Computed values

Compound; System; Method; Remark; Initial-state O 1s core-level shift (CLS) from the mean O binding energy in the defect-free film [eV]; Initial-state O 1s core-level binding energy shift relative to the same atom in the defect-free structure [eV]
InGaZnO₄ in the amorphous state; "O atom (bonded to 1 In, 1 Ga and 1 Zn; 3.56 Å from the defect) at interstitial H (charge +1; as a hydroxyl; nearest metals Zn at 2.5 Å, Zn at 2.5 Å, In at 2.6 Å, In at 2.8 Å and In at 3.1 Å)"; DFT-r2SCAN; "not checked against measurements; a learned potential made the glass; includes a lasting rearrangement of the glass; without the cell's charged background, about 0.2 eV higher per unit of positive charge; with the core hole its sign may differ"; -0.26; 0.18